## In5PtIr4 in P4/mmm
DFT (r2SCAN) results
ΔH_f: -0.22 eV atom⁻¹

## AgTeS2 in Pmn2_1
r2SCAN+rVV10 results
ΔH_f: -0.01 eV atom⁻¹